First-principles data

HSE06 predicts that InFeF₆ (No. 2) (-1% uniaxial strain along [11-20]) has a highest zone-centre vibration of the computed cell of 635.9 cm⁻¹ and a largest spin moment on one atom of 4.289 μB. r2SCAN predicts that LuGaNb₂O₈ (No. 8) has a highest zone-centre vibration of the computed cell of 899.5 cm⁻¹ and an energy of mixing from GaNbO4 and LuNbO4 in the C2/m structure of 41.70 meV/atom. rVV10 predicts that CaGeCl₄ (No. 12) has a highest zone-centre vibration of the computed cell of 272.5 cm⁻¹. PET-OMat-S (machine-learned potential) gives HfTi₂CN (No. 44) a highest zone-centre vibration of the computed cell of 643.0 cm⁻¹ and an energy of mixing from HfTi2N2 and HfTi2C2 in the Immm structure of -26.56 meV/atom. HSE06 gives LiCu2VSeS3 (Cm) a highest zone-centre vibration of the computed cell of 485.5 cm⁻¹ and an energy of mixing from LiCu2VSe4 and LiCu2VS4 in the P-42m structure of -1.480 meV/atom. r2SCAN gives ZnAsP (No. 5) a highest zone-centre vibration of the computed cell of 385.6 cm⁻¹. PBEsol predicts that Ba₂TlTaO₆ (No. 225) has a highest zone-centre vibration of the computed cell of 801.8 cm⁻¹. r2SCAN gives ordered Ba₀.₂₅Sr₀.₇₅O (No. 221) a highest zone-centre vibration of the computed cell of 303.5 cm⁻¹ and an energy of mixing from BaO and SrO in the Fm-3m structure of 42.73 meV/atom.